Simulation summary

intermetallic Ti4VIn3 in I4/mmm (+2% uniaxial strain along [100]) was studied in optB86b-vdW, where its DOS within ~0.2 eV of EF equals 0.657 states/eV per atom. Within GGA-PBEsol, intermetallic NbAgCu4 in F-43m is found to have a DOS within ~0.2 eV of EF of 0.472 states/eV per atom, a Voigt–Reuss–Hill shear modulus of 78.63 GPa, an aggregate Young's modulus Y (VRH) of 205.3 GPa, a C11 of 262.1 GPa, a C12 of 133.4 GPa and a C44 of 89.92 GPa.